{"formula": "OH-terminated m-HfO2(-111) (terminal OH: 2.3 nm⁻², bridging OH: 2.3 nm⁻²)", "case": "O atom (bonded to C, and to Hf of the surface; O-C 1.27 Å, O-surface Hf 2.20 Å) of intact adsorbed CoCp(CO)2, coverage = 0.76/nm2", "xc": "PBEsol ΔSCF on r2SCAN+rVV10 geometries", "remark": "not checked against measurements; a bond of the surface opens", "core-level O 1s binding-energy shift (relative to O bonded to C in gaseous CoCp(CO)2) [eV]": -2.54}
{"formula": "a-SiO2 slab with 4.1 surface OH per nm²", "case": "reaction Ru(PhEt)(Et-chd) → Ru(PhEt)* + Et-chd (Ru(PhEt)(Et-chd) = (1-ethyl-1,4-cyclohexadiene)(ethylbenzene)ruthenium) at a full inhibitor layer of trimethoxy(propyl)silane (bound by Si(nPr)(OMe)3 + H* → SiC5H13O2* + CH4O; 2.8 per nm²), less one molecule per cell,, 1.45 nm² supercell", "xc": "optB88-vdW//r2SCAN+rVV10", "remark": "not checked against measurements; one patch of a glass that a learned potential made; the slab has a lower form", "E(separated products) − E(separated reactants) [eV]": 2.51}
{"formula": "SrTiO3–LaAlO3 perovskite superlattice with (111) orientation", "case": "3 and 1 cation planes in turn, stress-free, space group P1, pseudocubic axes a ≤ b ≤ c, single domain at 0 K and fixed strain", "xc": "r2SCAN+rVV10 with PBEsol's Born charges and ε∞", "remark": "this method missed its lab check; the cell is polar, so this may be a frozen ferroelectric's response; omits the quantum motion that keeps real SrTiO3 non-polar", "k value normal to the layers between fields of ±1 MV/cm": 70.0, "polarization induced by 1 MV/cm (normal to the layers, in the stiffer sense) [μC/cm²]": 5.66, "energy density stored at 1 MV/cm (normal to the layers, in the stiffer sense) [J/cm³]": 2.75, "polarization induced by 1 MV/cm (normal to the layers, in the softer sense) [μC/cm²]": 6.55, "energy density stored at 1 MV/cm (normal to the layers, in the softer sense) [J/cm³]": 3.33}
{"formula": "conversion of [MoOCl(OH)3(H2O)]⁻ to [MoOCl2(OH)2(H2O)]⁻ in water that consumes one Cl⁻ and one H⁺ and releases one H2O", "xc": "r2SCAN-D4/SMD//B3LYP-D4 with 12 explicit outer waters", "remark": "not checked against measurements, and ωB97M-V/SMD's mean absolute error on binding constants is 1.8 log units", "log K value for the reaction at 25 °C": -2.6}
{"formula": "gas-phase dissociative electron attachment e⁻ + Ge(allyl)Cl3 → Ge(allyl)Cl2⁻ + Cl", "xc": "ωB97M-V//ωB97X-D3(BJ)", "remark": "not checked against measurements", "thermochemical threshold at 0 K [eV]": 0.88}
{"formula": "the reaction cyclo[C(CC)CCHCHCHCH]* → cyclo[CCCHCHCHCH]* + C2* on Mo(111)", "xc": "rev-vdW-DF2", "remark": "this method missed its lab check", "intrinsic activation energy of the surface step, from the adsorbed reactant [eV]": 0.74}
{"formula": "amorphous InGaZnO4 surface with OH at an areal density of 6.9 nm⁻²", "case": "surface Zn atom (bonded to 4 O; 2.5 Å below the adsorbate-free surface's top heavy atom) beside intact adsorbed SiMe2(NMe2)2, coverage = 0.86/nm2", "xc": "PBEsol ΔSCF on r2SCAN+rVV10 geometries", "remark": "its lab check passed, but had no case like this; one small patch, and a learned potential made the glass; the surface is metastable, as it has a lower form; its calibration, in a metal, may not carry over; a bond of the surface opens", "Zn 2p3/2 XPS binding energy referred to the vacuum level of the surface before adsorption and calibrated to a single measured peak [eV]": 1025.73}
{"formula": "clean InP(110)", "case": "surface P atom (bonded to 3 In, and to F of the adsorbate; 0.4 Å below the adsorbate-free surface's top heavy atom) beside reacted F2 (split into F (on P) and F (on In)), coverage = 0.68/nm2", "xc": "HSE06 ΔSCF on r2SCAN+rVV10 geometries", "remark": "its lab check passed, but had no case like this; other products may be lower", "P 2p3/2 XPS binding energy referred to the vacuum level of the surface before adsorption and calibrated to a single measured peak [eV]": 135.35, "P 2p3/2 core-level shift with respect to the substrate line [eV]": 2.01}
{"formula": "three-pulse thermal ALD process for NbSi2 with NbI5 first, SiCl4 second and H2 third on Si-terminated NbSi2(10-12)", "case": "doses: 10 Pa for 2 s then 100 Pa for 10 s then 100 Pa for 10 s, with 5 s purges", "xc": "a mean-field microkinetic model on RPBE//rev-vdW-DF2 (worse than guessing on published processes)", "remark": "this model missed its lab check; saturation is unsure, as dense layers rebuild the surface; etching; that may be false, as this functional puts deposition too far uphill; the amount may depend on the film's assumed reach", "net Nb deposition per ALD cycle at 400 °C [atoms/nm²]": -5.0, "net Si deposition per ALD cycle at 400 °C [atoms/nm²]": -10}
{"formula": "diamond cubic Si", "sg": "Fd-3m", "case": "O on Si's site, neutral, O relaxed off the site, like an interstitial beside a vacancy", "xc": "PBEsol (partly with r2SCAN force constants) + T-matrix and Boltzmann transport", "remark": "the same calculation in r2SCAN missed its lab check; from a small supercell, whose images affect the defect strongly", "critical defect concentration for a 10% drop in κL at 300 K [cm⁻³]": 1.3e+18, "critical defect concentration for a 50% drop in κL at 300 K [cm⁻³]": 3.1e+19}
{"formula": "Ni2Al3", "sg": "P-3m1, no. 164", "case": "randomly distributed O interstitials, concentration of 6.0 per 100 lattice sites, initially placed at the site identified by a DFT search", "xc": "DFT (PBEsol)", "remark": "the interstitials may not be on their most stable site; many interstitials left their starting site; not fully relaxed", "root-mean-square displacement of atoms from their ideal lattice positions [angstrom]": 0.12, "largest principal strain against the perfect crystal at equal volume (in any cell, uncertain by up to 2 points) [%]": 0.7, "average CN (interstitial–Al)": 3.4, "average CN (interstitial–Ni)": 1}
{"formula": "the gas-phase reaction TeH(vinyl) → TeH + vinyl", "xc": "a collision-limit estimate on PBE0-D3(BJ)", "remark": "not checked against measurements; spin-orbit coupling is treated only roughly", "upper bound on log10(k∞/s⁻¹) at 200 °C": -10.7, "upper bound on log10(k∞/s⁻¹) at 300 °C": -5.8, "upper bound on log10(k∞/s⁻¹) at 400 °C": -2.4}
{"formula": "fluorinated (10-10) facet of wurtzite-phase ZnO carrying 11.9 F per square nanometre", "case": "reaction Zn* + CH3CN(g) → Zn(CH3CN)* at a top Zn atom (originally bonded to 4 F and 1 O), 1.34 nm² surface cell", "xc": "r2SCAN+rVV10", "remark": "not checked against measurements; the surface is metastable, as it has a lower form", "reaction energy of the ligand's uptake [eV]": -1.01}
{"formula": "clean germanium (001) surface with a 2×1 reconstruction", "case": "reaction PH3(g) → PH2* + H* (dissociative adsorption; PH2 goes to the Si atom and H to the Ge atom) at the two atoms of one dimer (bare Ge and bare Si), 2.56 nm² surface cell", "xc": "r2SCAN+rVV10", "ZPE correction to the activation barrier, relative to the adsorbed state [eV]": -0.11, "change in the transition-state energy on including ZPE, versus separated reactants [eV]": -0.01, "ΔE_ZPE of adsorption, prior to reaction [eV]": 0.10, "zero-point vibrational energy (ZPVE) correction to the reaction energy of the product relative to the separated reactants [eV]": 0.05}
{"formula": "COOH* → CO* + OH* on Rh(211)", "xc": "rev-vdW-DF2", "C–O distance in the transition state, breaking bond [angstrom]": 1.74, "modulus of the imaginary harmonic frequency of the transition structure on a rigid slab [cm-1]": 322, "q_Bader(ads) at the TS [e]": -0.39, "ZPE difference between transition state and initial state [eV]": -0.08}
{"formula": "the gas-phase dissociative electron attachment e⁻ + RhF3 → RhF2 + F⁻", "xc": "ωB97M-V//ωB97X-D3(BJ)", "remark": "not checked against measurements", "thermochemical threshold at 0 K [eV]": -0.94}
{"formula": "amorphous In-Ga-Zn oxide (In:Ga:Zn = 2:1:1)", "case": "Ga atom (with a share of the trapped electrons; neighbours O at 1.88, 1.92 and 1.98 Å; nearest metal In at 2.69 Å; 1.51 Å from the defect) at an O vacancy (charge 0; the missing O was bonded to 1 In, 1 Ga and 1 Zn; nearest metals Ga at 1.5 Å, In at 1.9 Å, Zn at 2.5 Å, Ga at 3.4 Å and Zn at 3.5 Å)", "xc": "r2SCAN meta-GGA", "remark": "not checked against measurements; a learned potential made the glass; with the core hole its sign may differ", "initial-state Ga 1s core-level shift (CLS) from the mean Ga binding energy in the defect-free film [eV]": 0.12, "initial-state Ga 1s core-level binding energy shift relative to the same atom in the defect-free structure [eV]": 0.15}
{"formula": "β-Ga2O3", "case": "Li-on-Ga substitution, Ga site with O coordination number 6 and average bond distance 2.00 Å, supercell moment 1 μB for charge -1, 0 μB for charge -2, metastable atomic arrangement for charge -1", "xc": "DD-r2SCAN", "remark": "such values missed their lab check", "PL FWHM (0 K, electron capture, initial charge -1) [eV]": 0.62}
{"formula": "bond cleavage in SiCl3CH3* to yield CH3* and SiCl3* on the Si-terminated HfSi(210) slab (bulk cell with b < c < a)", "xc": "rev-vdW-DF2", "remark": "this method missed its lab check; only an estimate, as no saddle converged", "intrinsic activation energy of the surface step, from the adsorbed reactant [eV]": 0.80, "energy of the activated complex relative to the reactant in the gas phase [eV]": 0.09}
{"formula": "a-Si3N4 with 4.3 NH2/nm² and 4.3 NH/nm²", "case": "reaction N-H* + Mo(NMe2)4 → N-Mo(NMe2)3* + HNMe2 (Mo(NMe2)4 = tetrakis(dimethylamido)molybdenum) at a full inhibitor layer of acetic acid (bound by AcOH + NH2* → C2H3O2* + NH3; 4.3 per nm²), less one molecule per cell,, at a gas pressure of 10 Pa, in a 1.16 nm² simulation cell", "xc": "transition-state theory on r2SCAN+rVV10", "remark": "not checked against measurements; its edge-sharing tetrahedra may be unusually reactive; one patch of a glass that a learned potential made; the slab has a lower form; with estimated vibrations", "Arrhenius activation energy referenced to the adsorbed state at 250 °C [eV]": 1.58, "base-10 logarithm of the Arrhenius A factor for reaction from the adsorbed precursor state in s⁻¹ at 250 °C": 9.8, "log10[k(250 °C)/s⁻¹] for the adsorbed precursor state reacting": -5.5, "base-10 logarithm of the reactive sticking coefficient, 250 °C": -17.4}
{"formula": "SiO2/Si0.5Ge0.5(001) stack with the Si0.5Ge0.5 coherently strained to silicon", "case": "Si dangling bond (backed by two Si and one Ge, a centre of the Pb family) with B in place of the Si (charge -1; spin moment 1 μB; 1.1 Å into the Si0.5Ge0.5 from the interface; nearest its centre are B at 0.0 Å, Si at 1.9 Å and Si at 2.0 Å) in a stack", "xc": "PBEsol on HSE06 geometries", "remark": "atoms' shifts narrowly missed their lab check; one small model of the interface; the alloy is an ordered stand-in", "mean defect-induced chemical shift of the silicon 2p binding energy (initial state, 2 atoms at 3.6 Å from the defect centre) [eV]": -0.32, "defect-induced Ge 2p core-level binding-energy shift without final-state effects, for an individual atom 3.7 Å from the defect centre [eV]": -0.27, "defect-induced Si 2p core-level binding-energy shift without final-state effects, for an individual atom 3.7 Å from the defect centre [eV]": -0.26, "initial-state O 1s BE shift due to the defect for the atom with the lower of 2 distinct values 4.0 Å from its center [eV]": -0.34, "defect-induced initial-state O 1s binding-energy shift for one atom 4.0 Å from the defect center (higher-valued of 2 site types at that distance) [eV]": -0.25, "defect-induced Si 2p core-level binding-energy shift without final-state effects, for an individual atom 4.0 Å from the defect centre [eV]": -0.25}
{"formula": "the reaction Ru(C6H6)(chd)* → Ru(cyclo[CCHCHCHCHCH])(chd)* + H* on Ru/Si-terminated CsCl-type RuSi(110)", "case": "chd: 1,3-cyclohexadiene", "xc": "optB88-vdW//rev-vdW-DF2", "remark": "the same calculation in rev-vdW-DF2 missed its lab check; the barrier may be too low, as DFT didn't follow the whole path", "intrinsic activation energy of the surface step, from the adsorbed reactant [eV]": 0.52, "energy of the activated complex relative to the reactant in the gas phase [eV]": -0.39}
{"formula": "amorphous SiO2 sandwiched between TaN(001) electrodes with 4.0 additional O atoms/nm²", "case": "Si atom (bonded to 4 O at 1.59 to 1.67 Å; 5.4 Å into the amorphous SiO2 from the electrode's outer plane) in a stack", "xc": "PBEsol ΔSCF on r2SCAN geometries", "remark": "atoms' shifts narrowly missed their lab check; one small model of the interface; the shift's zero is unsure by a few tenths of an eV; the frozen core made Si's shifts 12% too large in test molecules", "Si 2p core-level shift with respect to the mean binding energy in a-SiO2 3–5.5 Å from the metal [eV]": -0.24, "initial-state shift of the silicon 2p binding energy from its average in the amorphous SiO2 at distances of 3 to 5.5 Å from the metal [eV]": -0.25, "final-state contribution to the Si 2p core-level shift relative to the mean line in amorphous SiO2 3 to 5.5 Å from the metal [eV]": 0.01}
{"formula": "Ti2N", "sg": "P42/mnm, no. 136", "case": "Sn-on-Ti substitution, rich limits from the elemental reference phases or the onset of spontaneous vacancy formation, neglecting secondary compound phases", "xc": "PBEsol on r2SCAN geometries", "remark": "not checked against measurements", "dissolution energy of Sn from bulk Sn (Ti-rich) [eV]": 3.92, "dissolution energy of Sn from bulk Sn (N-rich) [eV]": 1.71}